| crystal | case | method | remark | result |
|---|---|---|---|---|
| the gas-phase reaction In(NHtBu)3 → In(NH2)(NHtBu)2 + Me2C=CH2 | - | PBE0-D3(BJ) | not checked against measurements | ΔH‡ (298 K), one step 249.8 kJ/mol; single-step entropy of the transition state relative to the reactants at 298 K and 1 bar -5 J/(mol K) |
| gas-phase reaction Ti(NMe2)3(OtBu) → Ti(NMe2)3(OH) + Me2C=CH2 | - | ωB97M-V | not checked against measurements | ΔH‡ (298 K), one step 245.7 kJ/mol; one-step activation free energy at 298 K and 1 bar 245 kJ/mol; one-step activation free energy at 500 K and 1 bar 244 kJ/mol; one-step activation free energy at 700 K and 1 bar 243 kJ/mol; single-step entropy of the transition state relative to the reactants at 298 K and 1 bar 3 J/(mol K) |
| gas-phase ligand-exchange reaction SiCl4 + AlI3 → SiCl3I + AlClI2 | - | PBE0-D3(BJ)//ωB97X-D3(BJ) | not checked against measurements | enthalpic barrier at 298 K from infinitely separated reactants along the singlet reaction path 60.8 kJ/mol |
| the gas-phase reaction AlH2(CH3CH(CH3)O) → AlH3 + CH3C(CH3)O | - | PBE0-D3(BJ) | the same calculation in ωB97M-V missed its lab check on main-group barriers; the saddle lies below the separated products | enthalpy of activation at 298 K for a single step 121.3 kJ/mol; entropy change on activation at 298 K and 1 bar, one step -4 J/(mol K) |
| gas-phase reaction Ru(chd)(CO)2 + Si(OH)(OSiH3)3 → RuH(OSi(OSiH3)3)(chd)(CO)2 | second reactant: a molecular model of a lone silanol; surface modeled: silica; chd: 1,3-cyclohexadiene | r²SCAN-D4//ωB97X-D3(BJ) | not checked against measurements; part of the path wasn't followed, so the barrier may be higher | enthalpic barrier at 298 K from infinitely separated reactants along the singlet reaction path 52.0 kJ/mol |
| gas-phase reaction As(NMe2)3 + NH3 → As(NH2)(NMe2)2 + HNMe2 | - | r²SCAN-D4//PBE0-D3(BJ) | not checked against measurements; the barrier from the reactants' complex may be much higher | ΔH‡ (298 K), one step, relative to separated reactants 115.0 kJ/mol |
| gas-phase reaction Ga(OMe)3 + NH3 → Ga(NH2)(OMe)2 + MeOH | - | r²SCAN-D4//PBE0-D3(BJ) | not checked against measurements; the saddle lies below the separated products; the reactants first form a complex; the barrier from the reactants' complex may be much higher | ΔH‡ (298 K), one step, relative to separated reactants -36.1 kJ/mol |
| insertion WF6(g) + SiCl2(g) → W(SiCl2F)F5(g) | - | r²SCAN-D4//ωB97X-D3(BJ) | the same calculation in ωB97M-V missed its lab check on activation energies | enthalpic barrier at 298 K from infinitely separated reactants along the singlet reaction path 36.0 kJ/mol |
| gas-phase reaction GeCl4 + H2S → GeCl3(SH) + HCl | - | r²SCAN-D4//PBE0-D3(BJ) | not checked against measurements; the barrier from the reactants' complex may be much higher | ΔH‡ (298 K), one step, relative to separated reactants 106.1 kJ/mol |
| gas-phase reaction TaEt5 + H2S → TaEt4(SH) + C2H6 | - | ωB97M-V//PBE0-D3(BJ) | not checked against measurements; the barrier from the reactants' complex may be much higher | ΔH‡ (298 K), one step, relative to separated reactants 25.2 kJ/mol; single-step activation free energy from separated reactants at 298 K and 1 bar 77 kJ/mol; single-step activation free energy from separated reactants at 500 K and 1 bar 112 kJ/mol; single-step activation free energy from separated reactants at 700 K and 1 bar 147 kJ/mol |
| the gas-phase reaction MoF5 + SiH4 → MoHF4 + SiH3F | - | PBE0-D3(BJ) | not checked against measurements | ΔH‡ (298 K), one step, relative to separated reactants 44.4 kJ/mol; entropy of activation at 298 K and 1 bar (elementary step, from separated reactants) -151 J/(mol K) |
| gas-phase reaction SiMe3(NMe2) + H2O → SiMe3(OH) + HNMe2 | - | PBE0-D3(BJ) | not checked against measurements; the barrier from the reactants' complex may be much higher | ΔH‡ (298 K), one step, relative to separated reactants 76.0 kJ/mol; entropy of activation at 298 K and 1 bar (elementary step, from separated reactants) -161 J/(mol K) |
| gas-phase reaction Ge(NEt2)4 + H2S → Ge(NEt2)3(SH) + HNEt2 | - | r²SCAN-D4//PBE0-D3(BJ) | not checked against measurements; a lower saddle may have been missed; the barrier from the reactants' complex may be much higher | ΔH‡ (298 K), one step, relative to separated reactants 85.4 kJ/mol |
| gas-phase protolysis Ni(acac)2 + HCl → Ni(acac)Cl + Hacac | Hacac: acetylacetone (enol), acac: acetylacetonate | PBE0-D3(BJ)//ωB97X-D3(BJ) (ωB97X-V for some structures) | the same calculation in ωB97M-V missed its lab check on activation energies; the saddle lies below the separated products; a ground state's spin is unsure | activation enthalpy at 298 K relative to the separated reactants on the triplet surface -20.5 kJ/mol |
| gas-phase reaction TaI5 + HF → TaFI4 + HI | - | ωB97M(2)//PBE0-D3(BJ) | not checked against measurements; the barrier from the reactants' complex may be much higher | ΔH‡ (298 K), one step, relative to separated reactants 11.8 kJ/mol |
| the gas-phase reaction Cu(NEt2) → Cu(NHEt) + C2H4 | - | r²SCAN-D4//PBE0-D3(BJ) | not checked against measurements; the program warned about an electronic state | ΔH‡ (298 K), one step 200.7 kJ/mol |
| the gas-phase reaction Ga(OMe)3 + H2O → Ga(OH)(OMe)2 + MeOH | - | r²SCAN-D4//PBE0-D3(BJ) | not checked against measurements; the saddle lies below the separated products; the reactants first form a complex; the barrier from the reactants' complex may be much higher | ΔH‡ (298 K), one step, relative to separated reactants -48.2 kJ/mol |
| gas-phase reaction Se(NMe2)2 → SeH(NMe2) + MeN=CH2 | - | r²SCAN-D4//PBE0-D3(BJ) | not checked against measurements | ΔH‡ (298 K), one step 158.3 kJ/mol |
| the gas-phase reaction AlH2F → AlF + H2 | - | r²SCAN-D4//ωB97M-V | the same calculation in ωB97M-V missed its lab check on main-group barriers; the program warned about an electronic state | enthalpy of activation at 298 K for a single step 315.6 kJ/mol |
| gas-phase reaction AsH2I → AsH + HI | - | ωB97M-V | not checked against measurements; spin-contaminated; the products need a change of spin | ΔH‡ (298 K), one step 215.9 kJ/mol; one-step activation free energy at 298 K and 1 bar 212 kJ/mol; one-step activation free energy at 500 K and 1 bar 208 kJ/mol; one-step activation free energy at 700 K and 1 bar 204 kJ/mol; single-step entropy of the transition state relative to the reactants at 298 K and 1 bar 15 J/(mol K) |
| the gas-phase reaction PH2(OH) → PH + H2O | - | PBE0-D3(BJ) | not checked against measurements; the products need a change of spin | ΔH‡ (298 K), one step 265.0 kJ/mol; single-step entropy of the transition state relative to the reactants at 298 K and 1 bar 5 J/(mol K) |
| reaction of BBr3 with N2H4 to form BBr2NHNH2 and HBr in the gas phase | - | PBE0-D3(BJ)//ωB97X-D3(BJ) | the same calculation in ωB97M-V missed its lab check on activation energies | enthalpic barrier at 298 K from infinitely separated reactants along the singlet reaction path -29.4 kJ/mol |
| homogeneous gas reaction MoO2I2 + N2H4 → MoO(NH2NH)(OH)I2 (addition route) | - | r²SCAN-D4//ωB97X-D3(BJ) | not checked against measurements | enthalpic barrier at 298 K from infinitely separated reactants along the singlet reaction path 37.5 kJ/mol |
| gas-phase reaction SiH3(NMe2) + NH3 → SiH3(NH2) + HNMe2 | - | r²SCAN-D4//PBE0-D3(BJ) | not checked against measurements; the barrier from the reactants' complex may be much higher | ΔH‡ (298 K), one step, relative to separated reactants 91.2 kJ/mol |
| the gas-phase reaction BaEt2 → BaHEt + C2H4 | - | ωB97M(2)//PBE0-D3(BJ) | not checked against measurements; the saddle lies below the separated products | ΔH‡ (298 K), one step 80.2 kJ/mol |
| gas-phase reaction InH2(NMe2) → InH + HNMe2 | - | PBE0-D3(BJ) | not checked against measurements | ΔH‡ (298 K), one step 186.7 kJ/mol; single-step entropy of the transition state relative to the reactants at 298 K and 1 bar 11 J/(mol K) |
| the gas-phase reaction SnH3(NEtMe) → SnH2 + HNEtMe | - | ωB97M(2)//PBE0-D3(BJ) | not checked against measurements | ΔH‡ (298 K), one step 186.7 kJ/mol |
| gas-phase reaction SiH3(NEt2) → SiH2 + HNEt2 | - | ωB97M-V//PBE0-D3(BJ) | not checked against measurements | ΔH‡ (298 K), one step 272.5 kJ/mol; one-step activation free energy at 298 K and 1 bar 274 kJ/mol; one-step activation free energy at 500 K and 1 bar 274 kJ/mol; one-step activation free energy at 700 K and 1 bar 274 kJ/mol |
| gas-phase reaction TiCp2(OtBu)2 → TiCp2(OH)(OtBu) + Me2C=CH2 | - | ωB97M-V//PBE0-D3(BJ) | not checked against measurements | ΔH‡ (298 K), one step 233.7 kJ/mol; one-step activation free energy at 298 K and 1 bar 231 kJ/mol; one-step activation free energy at 500 K and 1 bar 229 kJ/mol; one-step activation free energy at 700 K and 1 bar 227 kJ/mol |
| gas-phase reaction cyclo[C(CH(CH3)2)CH2CH2CH(CH3)CH2CH] → cyclo[C(CH(CH3)2)CHCH2CH(CH3)CHCH] + H2 | - | CCSD(T)//PBE0-D3(BJ) | the same calculation in ωB97M-V missed its lab check on main-group barriers | enthalpy of activation at 298 K for a single step 260.5 kJ/mol |
| gas-phase reaction Co(acac)2 + HF → CoF(acac) + Hacac | acac: acetylacetonato | ωB97M-V//PBE0-D3(BJ) | not checked against measurements; the saddle lies below the separated products; the barrier from the reactants' complex may be much higher | ΔH‡ (298 K), one step, relative to separated reactants 3.1 kJ/mol; single-step activation free energy from separated reactants at 298 K and 1 bar 42 kJ/mol; single-step activation free energy from separated reactants at 500 K and 1 bar 69 kJ/mol; single-step activation free energy from separated reactants at 700 K and 1 bar 98 kJ/mol |
| the gas-phase reaction CoCp(CO)2 + HF → CoF(CO)2 + CpH | - | CCSD(T)//PBE0-D3(BJ) | not checked against measurements; the saddle lies below the separated products; a large T1 diagnostic; the products need a change of spin; the barrier from the reactants' complex may be much higher | ΔH‡ (298 K), one step, relative to separated reactants 161.9 kJ/mol |